MnCrSnO6 [P42nm]
functional: r²SCAN+U
stiffness matrix element C11: 300 GPa
stiffness matrix element C12: 208 GPa
stiffness matrix element C13: 160 GPa
stiffness matrix element C33: 453 GPa
stiffness matrix element C44: 107 GPa
stiffness matrix element C66: 229 GPa